Computed values

Compound & Space group & System & Theory & Remark & Result \\
\hline
Ga_Sn paired with an adjacent V_S in unsupported monolayer 1T-SnS$_2$ & - & - & r2SCAN+rVV10 & such values missed their lab check & trap level E$_t$ − E$_v$ (+2/+1) -0.80 eV; trap depth E$_c$ − E$_t$ (+2/+1) 2.75 eV; position of the +2/+1 defect transition level relative to E$_{vac}$ -7.91 eV; trap level E$_t$ − E$_v$ (+1/0) 1.40 eV; trap depth E$_c$ − E$_t$ (+1/0) 0.55 eV; position of the +1/0 defect transition level relative to E$_{vac}$ -5.71 eV \\
ZnMgO$_2$ & Pmc2$_1$, no. 26 & P$_\text{i}$, chemically ordered alloy & r2SCAN with HSE06 band edges & a lower state may be missing; an unsure finite-size correction; the host's gap may be too narrow & trap level E$_t$ − E$_v$ (+3/+1) 2.42 eV; trap depth E$_c$ − E$_t$ (+3/+1) 1.44 eV \\
isolated tantalum adatom on an unsupported 2H-MoS$_2$ monolayer & - & - & r2SCAN+rVV10 & the same atoms are lower as another defect; such values missed their lab check & trap level E$_t$ − E$_v$ (+1/0) 0.87 eV; trap depth E$_c$ − E$_t$ (+1/0) 0.90 eV; position of the +1/0 defect transition level relative to E$_{vac}$ -5.29 eV \\
a-SiOₓ, x = 1.75, with a single Ga interstitial & - & mean of per-cell minimum-energy sites & DD-PBE0 on r2SCAN geometries & not checked against measurements; the glass is a bond-switching model; a charge between them is left out, as it didn't stay on the guest & trap level E$_t$ − E$_v$ (+3/+1) 1.68 eV \\
alpha-alumina & - & C$_\text{Al}$–Ga$_\text{Al}$ center, most favourable atomic arrangement for each defect charge & r2SCAN meta-GGA & one charge would lose its carrier to a band; not checked against measurements & trap level E$_t$ − E$_v$ (+3/+2) -0.35 eV; rate of change with pressure of E$_T$ − E$_V$ for the (+3/+2) level -14 meV/GPa; d(E$_C$ − E$_T$)/dp, +3/+2 level 63 meV/GPa \\
gallium nitride (GaN) & - & Mn$_\text{Ga}$–Sn$_\text{Ga}$ center, overall spin moment 4 μB when the defect charge is +1, 5 μB when it is 0 & DD-r2SCAN & - & trap level E$_t$ − E$_v$ (+1/0) 1.37 eV; trap depth E$_c$ − E$_t$ (+1/0) 2.32 eV \\
silicon (Si) & - & Pt$_\text{Si}$–Zn$_\text{Si}$ center, most favourable atomic arrangement for each defect charge & r2SCAN meta-GGA & - & trap level E$_t$ − E$_v$ (0/-1) 0.75 eV; rate of change with pressure of E$_T$ − E$_V$ for the (0/-1) level 9 meV/GPa; d(E$_C$ − E$_T$)/dp, 0/-1 level -27 meV/GPa \\
hexagonal lanthanum oxide & - & F$_\text{O}$, on O bonded to 6 La at 2.73 Å on average, magnetization 0 μB per cell at charge +1 and 1 μB per cell at charge 0 & HSE06 hybrid DFT & the host itself traps this carrier about as well & trap level E$_t$ − E$_v$ (+1/0) 5.00 eV; trap depth E$_c$ − E$_t$ (+1/0) 0.24 eV \\
trigonal yttrium oxyfluoride & - & Cr$_\text{i}$ & DD-RSH-CAM & a lower state may be missing; less sure for a partly filled d or f shell; the carriers may be the host's own; a charge may not be stable; the host's gap may be too wide; this method missed its lab check & trap level E$_t$ − E$_v$ (+4/+3) 1.12 eV; trap depth E$_c$ − E$_t$ (+4/+3) 7.40 eV; trap level E$_t$ − E$_v$ (-1/-2) 7.62 eV; trap depth E$_c$ − E$_t$ (-1/-2) 0.90 eV \\
HZO (HfZrO$_4$) & P2$_1$, no. 4 & Er$_\text{Zr}$, chemically ordered alloy & DD-RSH-CAM & this method missed its lab check; 4f levels left out & trap level E$_t$ − E$_v$ (+1/-1) 1.58 eV; trap depth E$_c$ − E$_t$ (+1/-1) 5.14 eV \\
indium phosphide (InP) & - & Ru$_\text{In}$, overall spin moment 1 μB when the defect charge is 0, 2 μB when it is -1 & r2SCAN meta-GGA & one charge would lose its carrier to a band; this method missed its lab check & trap level E$_t$ − E$_v$ (0/-1) 1.11 eV; trap depth E$_c$ − E$_t$ (0/-1) -0.08 eV \\
Aurivillius-phase strontium bismuth tantalate & Cmc2$_1$, no. 36 & Ga$_\text{Sr}$ & DD-RSH-CAM & this method missed its lab check & trap level E$_t$ − E$_v$ (+1/-1) 3.51 eV; trap depth E$_c$ − E$_t$ (+1/-1) 0.92 eV \\
monoclinic zirconia & P2$_1$/c, no. 14 & F$_\text{O}$–Ge$_\text{Zr}$ center, most favourable atomic arrangement for each defect charge & DD-r2SCAN & not checked against measurements & trap level E$_t$ − E$_v$ (+1/-1) 4.04 eV; rate of change with pressure of E$_T$ − E$_V$ for the (+1/-1) level 34 meV/GPa; d(E$_C$ − E$_T$)/dp, +1/-1 level -32 meV/GPa \\
gallium phosphide (GaP) & - & Pd$_\text{Ga}$, overall spin moment 3 μB when the defect charge is 0, 2 μB when it is -1 & HISS & the spin is unsure; this method missed its lab check & trap level E$_t$ − E$_v$ (0/-1) 0.91 eV; trap depth E$_c$ − E$_t$ (0/-1) 1.63 eV \\
substitutional Fe on the Zr site in freestanding 1T-ZrSe$_2$ monolayer & - & - & rev-vdW-DF2 & such values missed their lab check & trap level E$_t$ − E$_v$ (-1/-2) 0.66 eV; trap depth E$_c$ − E$_t$ (-1/-2) -0.21 eV; position of the -1/-2 defect transition level relative to E$_{vac}$ -5.10 eV \\
ferroelectric LiNbO3 & R3c & interstitial Ag & G0W0@r2SCAN + r2SCAN relaxation energies & a lower state may be missing; less sure for a partly filled d or f shell; a charge may not be stable; the host's gap is unsure; the guest may have taken a host atom's site; not converged with the cell's size; not checked against measurements & trap level E$_t$ − E$_v$ (+2/+1) 1.87 eV \\
cassiterite (tin dioxide) & - & Ag$_\text{Sn}$, overall spin moment 1 μB when the defect charge is 0, 2 μB when it is -1 & HISS & this method missed its lab check & trap level E$_t$ − E$_v$ (0/-1) 1.71 eV; trap depth E$_c$ − E$_t$ (0/-1) 2.34 eV \\
Ge$_4$SeS$_3$ & P$\bar{1}$, no. 2 & Ag$_\text{i}$, chemically ordered alloy & HSE06 hybrid DFT & a lower state may be missing; less sure for a partly filled d or f shell; this method missed its lab check & trap level E$_t$ − E$_v$ (+1/-1) 1.18 eV; trap depth E$_c$ − E$_t$ (+1/-1) 0.46 eV \\
zircon (ZrSiO$_4$) & - & C$_\text{O}$ & G0W0@r2SCAN + r2SCAN relaxation energies & the host's gap may be too narrow; not converged with the cell's size; not checked against measurements & trap level E$_t$ − E$_v$ (-1/-2) 4.71 eV \\
wurtzite AlN & P63mc & As on N's site, net spin 2 μB at charge +2 and 1 μB at charge +1 & r2SCAN meta-GGA & the spin is unsure; this method missed its lab check & trap level E$_t$ − E$_v$ (+2/+1) 0.16 eV; trap depth E$_c$ − E$_t$ (+2/+1) 4.75 eV \\
low quartz (silica) & - & V$_\text{Si}$–H$_\text{i}$ center, M$_{tot}$ = 1 μ_B at q = -2, M$_{tot}$ = 0 μ_B at q = -3, metastable state at q = -2 & r2SCAN meta-GGA & one charge is never the lowest (negative U); an unsure charge correction; this method missed its lab check & trap level E$_t$ − E$_v$ (-2/-3) 3.32 eV; trap depth E$_c$ − E$_t$ (-2/-3) 3.29 eV \\
an extra Sn atom in amorphous Zr2Al2O7 & - & mean over cells' lowest sites & PBEsol on r2SCAN geometries & not checked against measurements; a learned potential made the glass & trap level E$_t$ − E$_v$ (+4/+2) 1.55 eV \\
Ga7AlAs8 & F-43m & interstitial H, an ordered alloy & DD-RSH-CAM & a lower state may be missing; spin-orbit coupling matters here, and is left out; this method missed its lab check & trap level E$_t$ − E$_v$ (+1/-1) 0.84 eV; trap depth E$_c$ − E$_t$ (+1/-1) 0.87 eV \\
antiferrodistortive strontium titanate & - & Pt$_\text{Ti}$, overall spin moment 0 μB when the defect charge is 0, 1 μB when it is -1 & HISS & depends on the cell's size; may include a distortion of the host itself; this method missed its lab check & trap level E$_t$ − E$_v$ (0/-1) 3.75 eV; trap depth E$_c$ − E$_t$ (0/-1) 0.31 eV \\
rhombohedral barium titanate & - & Si$_\text{i}$ & r2SCAN with HSE06 band edges & a lower state may be missing; the host's gap is unsure & trap level E$_t$ − E$_v$ (+4/+2) 2.82 eV; trap depth E$_c$ − E$_t$ (+4/+2) 1.14 eV \\
adatom of Ni on the Se face of free-standing Janus 2H-MoSSe monolayer & - & - & dielectric-dependent range-separated hybrid r2SCAN & such values missed their lab check & trap level E$_t$ − E$_v$ (+1/0) 0.53 eV; trap depth E$_c$ − E$_t$ (+1/0) 2.07 eV; position of the +1/0 defect transition level relative to E$_{vac}$ -5.81 eV \\
Ga_Mo defect in a free-standing 2H-MoSe$_2$ monolayer & - & - & HSE06 hybrid DFT & such values missed their lab check & trap level E$_t$ − E$_v$ (0/-1) 1.16 eV; trap depth E$_c$ − E$_t$ (0/-1) 0.81 eV; position of the 0/-1 defect transition level relative to E$_{vac}$ -4.56 eV \\
F-for-S substitution in suspended single-layer penta-PdS$_2$ & - & - & HSE06 hybrid DFT & such values missed their lab check & trap level E$_t$ − E$_v$ (+1/0) -0.32 eV; trap depth E$_c$ − E$_t$ (+1/0) 2.51 eV; position of the +1/0 defect transition level relative to E$_{vac}$ -6.53 eV; trap level E$_t$ − E$_v$ (0/-1) 1.79 eV; trap depth E$_c$ − E$_t$ (0/-1) 0.40 eV; position of the 0/-1 defect transition level relative to E$_{vac}$ -4.42 eV \\
an extra Co atom in hydrogenated amorphous carbon (a-C:H) with 36% H & - & mean over cells' lowest sites & HSE06 on r2SCAN geometries & not checked against measurements; the glass is a bond-switching model; an electronic state is unsure; charge or spin leaves the guest in some cells & trap level E$_t$ − E$_v$ (0/-1) 2.51 eV \\
Al$_8$SbAs$_7$ & F$\bar{4}$3m, no. 216 & C$_\text{Sb}$, chemically ordered alloy & HSE06 + a hydrogenic model with r2SCAN's band mass & not checked against measurements & trap level E$_t$ − E$_v$ (0/-1) 0.08 eV; trap depth E$_c$ − E$_t$ (0/-1) 1.59 eV \\
ScAl7N8 & Cm & Gd on Sc's site, an ordered alloy & DD-RSH-CAM & 4f levels left out & trap level E$_t$ − E$_v$ (+1/0) 1.16 eV; trap depth E$_c$ − E$_t$ (+1/0) 4.85 eV \\
BiSbTe$_3$ & P2/m, no. 10 & N$_\text{Te}$, ordered alloy, 2n site, 1 Sb + 2 Bi nearest neighbours at a mean 3.04 Å & DD-RSH-CAM + a hydrogenic model with r2SCAN's band mass & an unsure finite-size correction; spin-orbit coupling matters here, and is left out; this method missed its lab check & trap level E$_t$ − E$_v$ (0/-1) 0.00 eV; trap depth E$_c$ − E$_t$ (0/-1) 0.47 eV \\